Calculated properties

1. La$_2$ScIr$_4$As$_3$ in P$\bar{4}$m2, No. 115: r2SCAN meta-GGA magnitude of C$_Q$(Sc) 3.14 MHz, highest Sc NQR frequency 0.672 MHz
2. HgGaAlTe$_4$ in I$\bar{4}$, No. 82: r2SCAN+rVV10 magnitude of C$_Q$(Al) 1.46 MHz, highest Al NQR frequency 0.438 MHz, electric field gradient V$_{zz}$ at Te -24.8 ×10²¹ V/m², η of the EFG at Te 0.56
3. NaHg$_2$InS$_4$ in I$\bar{4}$2m, No. 121: r2SCAN+rVV10 magnitude of C$_Q$(In) 4.13 MHz, highest In NQR frequency 0.688 MHz, electric field gradient V$_{zz}$ at S -10.3 ×10²¹ V/m², η of the EFG at S 0.01, magnitude of C$_Q$(S) 17.3 MHz, highest S NQR frequency 8.64 MHz
4. Sr2NiRuO6 in P4/mnc: r2SCAN+U magnitude of C$_Q$(Ni) 3.26 MHz, highest Ni NQR frequency 1.63 MHz, electric field gradient V$_{zz}$ at Ru -0.61 ×10²¹ V/m², η of the EFG at Ru 0.00, magnitude of C$_Q$(Ru) 6.84 MHz, highest Ru NQR frequency 2.05 MHz